First-principles data

* GaMn4Hf (F-43m), neutral antisite gallium on the hafnium sublattice (Ga_{Hf}), 24 atoms per supercell: DFT-r2SCAN (remark: doubtful: the cell may not be fully relaxed) density of states within about 0.4 eV of the Fermi level 1.126 states/eV per atom, spin polarisation near the Fermi level 16.44 %, net spin moment of the cell 22.81 μB, largest spin moment on one atom 1.913 μB
* Y6In2NO (Fm-3m), S substituting for N, 14.3% S: DFT-HSE06 density of states within about 0.4 eV of the Fermi level 0.416 states/eV per atom
* Fe14AlSi (P4/mmm), Cr substituting for Fe (site 3 of 5), 1 in 28: r²SCAN+rVV10 (remark: doubtful) density of states within about 0.4 eV of the Fermi level 0.617 states/eV per atom, spin polarisation near the Fermi level -41.92 %, net spin moment of the cell 66.33 μB, largest spin moment on one atom 2.848 μB
* La8AsP3Te4 (R-3m): DFT-r2SCAN density of states within about 0.4 eV of the Fermi level 0.412 states/eV per atom
* Si4GeSn3 (R3), neutral Sn-on-Ge antisite, 32-atom cell: mBEEF density of states within about 0.4 eV of the Fermi level 0.228 states/eV per atom
* NiLaO3 (R-3c), nickel-site hafnium (Hf_{Ni}), dopant: Hf, 12.5%: OFR2 density of states within about 0.4 eV of the Fermi level 0.264 states/eV per atom
* Ti2TaCo3 (P4/mmm), Nb substituting for Ti, 1 in 8: DFT-PBEsol density of states within about 0.4 eV of the Fermi level 1.104 states/eV per atom
* In4Ag6Sr (P3), indium-site thallium (Tl_{In}) (11-fold site), 1 out of 12: AM05 density of states within about 0.4 eV of the Fermi level 0.387 states/eV per atom
* Co7Hf4Ge6 (Im-3m), hafnium-site titanium (Ti_{Hf}), 1 out of 8: DFT-r2SCAN density of states within about 0.4 eV of the Fermi level 0.521 states/eV per atom
* MoTaS3Se (Cm), sulfur-site fluorine (F_{S}) (site 1 of 3), 1 out of 18: HSE06+D3(BJ) density of states within about 0.4 eV of the Fermi level 0.323 states/eV per atom
* Cu5PtCo2 (Cmmm), cobalt-site ruthenium (Ru_{Co}) (next to 2 Co and 10 Cu), 1 out of 8: DFT-HSE06 (remark: doubtful: the cell isn't fully relaxed) density of states within about 0.4 eV of the Fermi level 0.277 states/eV per atom, spin polarisation near the Fermi level -23.11 %, net spin moment of the cell 17.44 μB, largest spin moment on one atom 2.446 μB
* WNb4C2N3 (P3m1): DFT (LDA) density of states within about 0.4 eV of the Fermi level 0.352 states/eV per atom
* ordered YCu2Ga0.5Al1.5 (P-4m2), gallium-site germanium (Ge_{Ga}), 1 out of 4: DFT-HSE06 density of states within about 0.4 eV of the Fermi level 0.387 states/eV per atom
* Al4CuIr2 (R-3m): TASK density of states within about 0.4 eV of the Fermi level 0.227 states/eV per atom
* Y8O3N (C222): optPBE-vdW density of states within about 0.4 eV of the Fermi level 0.697 states/eV per atom
* Heusler AlCo2Nb, aluminum-site gallium (Ga_{Al}), 1 out of 8: r²SCAN+rVV10 density of states within about 0.4 eV of the Fermi level 0.244 states/eV per atom, spin polarisation near the Fermi level 90.18 %, net spin moment of the cell 16 μB, largest spin moment on one atom 1.185 μB